Computed values

a free-standing (101) film of 8 cation layers cut from polar orthorhombic (Pca21) Hf0.5Zr0.5O2, polar axis c, Hf and Zr in alternate planes, with 1 × (F⁻ added on the positive face and H⁺ added on the negative face) per 37 Å² cell
functional: r2SCAN+rVV10
remark: not checked against measurements
mean bond length of O bound to 2 cations (at the polarization's negative face): 1.98 Å
mean Bader charge of O bound to 2 cations (at the polarization's negative face): -1.24 e
mean bond length of O bound to 3 cations (at the polarization's negative face): 2.15 Å
mean Bader charge of O bound to 3 cations (at the polarization's negative face): -1.32 e
mean bond length of OH bound to 2 cations (at the polarization's negative face): 2.23 Å
mean Bader charge of OH bound to 2 cations (at the polarization's negative face): -0.71 e